Simulation summary

With r2SCAN meta-GGA, we obtain for potassium silver phosphide (K3Ag3P2) (space group R-3m) a crystal density of 3.95 g/cm3, a formation energy with respect to competing phases of -42 meV/atom and a cohesive energy of 2.65 eV atom⁻¹.